{"compound": "Mn6FeNi7", "space_group": "P4/mmm, #123", "system": "-3% biaxial strain in the (001) plane", "method": "SevenNet-0 (machine-learned potential)", "remark": "doubtful: it relaxed to a cell whose proportions differ from the given one's by over 8%", "V/N [A^3/atom]": 12.1}